First-principles data

MgSnGe2O6 (space group R3), bismuth incorporated on the germanium sublattice (Bi_Ge) (site 2 of 2), on 1 of 8 sublattice sites / LDA (remark: doubtful: it includes the strain energy of another functional's geometry) / substitutional energy 2.6 eV
ZrIrPtZn (space group I-4m2), hafnium incorporated on the zirconium sublattice (Hf_Zr), on 1 of 8 sublattice sites / PBEsol / density of states within about 0.4 eV of the Fermi energy 0.309 states/eV per atom
Cu2HgSiTe3S (space group Cm) / HSE06 / mean Te–neighbor distance (4 nearest neighbors) 2.640 angstrom / mean S–neighbor distance (4 nearest neighbors) 2.401 angstrom
NbVInC (space group P-3m1), Ta substituting for Nb, 1 in 8 / r2SCAN / a 3.116 angstrom / unit cell dimension c 13.89 angstrom / ⟨d⟩ from the doped site to its 3 NNs 2.157 angstrom / relative change in mean atomic volume -0.115 %